First-principles data

Crystal & Space group & Case & Method & Remark & Result \\
\hline
Nb2Tl & I4/mmm & - & MS1 & - & near-Fermi-level density of states (DOS, window half-width ≈ 0.2 eV) 0.737 states/eV per atom; average Fermi velocity 3.698 10⁵ m/s \\
Ni7Al & I4/mmm & ε_biax = -0.75% in the (100) plane & MS-B86bl & - & near-Fermi-level density of states (DOS, window half-width ≈ 0.2 eV) 0.955 states/eV per atom; spin polarization ratio near the Fermi energy -56.50 %; largest local magnetic moment (spin contribution) 0.665 μ_B \\
ditantalum silicide (Ta2Si) & P-3m1 & ε_biax = -3% in the (10-10) plane, all other strains zero & HISS & - & near-Fermi-level density of states (DOS, window half-width ≈ 0.2 eV) 0.237 states/eV per atom; average Fermi velocity 5.435 10⁵ m/s; strain energy 45.85 meV per atom; avg. in-plane stress (+ = tension) -15.20 GPa \\
Ti2Si & P4/nmm & - & LDA & - & near-Fermi-level density of states (DOS, window half-width ≈ 0.2 eV) 0.849 states/eV per atom; relative energy E_rel (reference: P-62m structure) 35.79 meV per atom \\
CuGaSn & F-43m & - & r²SCAN & - & near-Fermi-level density of states (DOS, window half-width ≈ 0.2 eV) 0.333 states/eV per atom; average Fermi velocity 11.87 10⁵ m/s; polarization-averaged intraband plasma energy 8.174 eV; orientation-averaged ρλ product 9.272 10⁻¹⁶ Ω m² \\
MoPt2Au2 & P-3m1 & - & HSE & - & near-Fermi-level density of states (DOS, window half-width ≈ 0.2 eV) 0.565 states/eV per atom \\
Tl3BiSe4 & I4/mmm & - & OFR2 & - & near-Fermi-level density of states (DOS, window half-width ≈ 0.2 eV) 0.446 states/eV per atom \\
BaLaZn3In & P3m1 & - & vdW-DF2 & - & near-Fermi-level density of states (DOS, window half-width ≈ 0.2 eV) 0.944 states/eV per atom \\
Hf2V3Co & R-3m & - & AM05 & - & near-Fermi-level density of states (DOS, window half-width ≈ 0.2 eV) 0.831 states/eV per atom \\
BaRhAs2 & R-3m & - & r²SCAN & - & near-Fermi-level density of states (DOS, window half-width ≈ 0.2 eV) 0.418 states/eV per atom; average Fermi velocity 5.511 10⁵ m/s; polarization-averaged intraband plasma energy 3.971 eV; Drude ħω_p (ab-plane component) 4.423 eV; c-axis Drude plasma frequency 2.863 eV; orientation-averaged ρλ product 19.20 10⁻¹⁶ Ω m² \\
ZrMoZn6 & P4/mmm & - & PBEsol+SOC & - & near-Fermi-level density of states (DOS, window half-width ≈ 0.2 eV) 0.663 states/eV per atom \\
HfZr3Zn2 & P4mm & on the lattice of HfZr3Au2 & BEEF-vdW & - & near-Fermi-level density of states (DOS, window half-width ≈ 0.2 eV) 1.020 states/eV per atom \\
Nb4N5 & I4/m & +1.5% axial strain along [100] at fixed cross-section & HSEsol & - & near-Fermi-level density of states (DOS, window half-width ≈ 0.2 eV) 0.157 states/eV per atom; strain energy 4.535 meV per atom; uniaxial stress σ (positive in tension) 8.648 GPa \\
Sc4Zr & I4/m & - & r²SCAN & - & near-Fermi-level density of states (DOS, window half-width ≈ 0.2 eV) 1.375 states/eV per atom; polarization-averaged intraband plasma energy 2.427 eV; Drude ħω_p (ab-plane component) 2.325 eV; c-axis Drude plasma frequency 2.620 eV; orientation-averaged ρλ product 19.06 10⁻¹⁶ Ω m²; ρλ figure of merit for basal-plane transport 20.26 10⁻¹⁶ Ω m² \\
hafnium monosilicide (HfSi) & Cmcm & - & rev-vdW-DF2 & - & near-Fermi-level density of states (DOS, window half-width ≈ 0.2 eV) 0.259 states/eV per atom; average Fermi velocity 5.282 10⁵ m/s \\
SrAuIn2Ge & I4mm & - & rev-vdW-DF2 & - & near-Fermi-level density of states (DOS, window half-width ≈ 0.2 eV) 0.269 states/eV per atom \\
SrCuO2 & Cmcm & +2.4% shear, axes [010] and [001] & BLYP & - & near-Fermi-level density of states (DOS, window half-width ≈ 0.2 eV) 0.173 states/eV per atom \\
ScTiAuGa & P4mm & - & OFR2 & - & near-Fermi-level density of states (DOS, window half-width ≈ 0.2 eV) 0.872 states/eV per atom; average Fermi velocity 2.948 10⁵ m/s \\
Mg2La3Zn & Cmmm & - & GGA-PBEsol & doubtful: the average over energy may be far from the value at the Fermi level itself, and can even change the other way & near-Fermi-level density of states (DOS, window half-width ≈ 0.2 eV) 1.038 states/eV per atom \\
ruthenium monosilicide (RuSi) & Immm & - & HSE & - & near-Fermi-level density of states (DOS, window half-width ≈ 0.2 eV) 0.281 states/eV per atom; average Fermi velocity 6.129 10⁵ m/s \\
LaNiO2 & P4/mmm & ε_biax = -3% in the (100) plane & GGA-PBEsol & - & near-Fermi-level density of states (DOS, window half-width ≈ 0.2 eV) 0.317 states/eV per atom; average Fermi velocity 4.807 10⁵ m/s; largest local magnetic moment (spin contribution) 0.000 μ_B; strain energy 23.33 meV per atom; avg. in-plane stress (+ = tension) -10.71 GPa \\
1T-titanium(IV) selenide & P-3m1 & - & r²SCAN & - & near-Fermi-level density of states (DOS, window half-width ≈ 0.2 eV) 0.233 states/eV per atom; average Fermi velocity 3.265 10⁵ m/s \\
YSc2Al6 & P6/mmm & - & HSE & - & near-Fermi-level density of states (DOS, window half-width ≈ 0.2 eV) 0.325 states/eV per atom; Voigt–Reuss–Hill shear modulus 68.50 GPa; Young's modulus (Voigt–Reuss–Hill average) 161.3 GPa; c11 192.2 GPa; c12 48.03 GPa; c13 44.61 GPa \\
TaMo2N3 & Amm2 & cell parameters taken from TaNb2N3 & GGA-PBEsol & - & near-Fermi-level density of states (DOS, window half-width ≈ 0.2 eV) 0.538 states/eV per atom; polarization-averaged intraband plasma energy 5.023 eV; orientation-averaged ρλ product 8.888 10⁻¹⁶ Ω m² \\